DFT results

According to revPBE, Td-tungsten ditelluride (remark: it relaxed far from the starting structure) has a volume of 40 Å³/atom.